Simulation summary

r2SCAN+rVV10 predicts that YSc2Te4 (space group C2/m) has a free-carrier plasma energy without interband screening of 1.94 eV, a minimum unscreened ħω_p over polarizations of 1.10 eV, a position of the lowest plasmon resonance of 15.94 eV, a solar energy absorption of an opaque layer of 70 %, a fraction of daylight transmitted by a 10-nm-thick film of 50 % and a width of the energy range where the principal components of Re ε differ in sign of 0.00 eV.
DFT-r2SCAN gives orthorhombic Co5Nb3 (space group Cmmm, orthorhombic) a free-carrier plasma energy without interband screening of 2.99 eV, a minimum unscreened ħω_p over polarizations of 2.82 eV, a position of the lowest plasmon resonance of 17.34 eV, a solar energy absorption of an opaque layer of 43 %, a fraction of daylight transmitted by a 10-nm-thick film of 16 % and a width of the energy range where the principal components of Re ε differ in sign of 0.00 eV.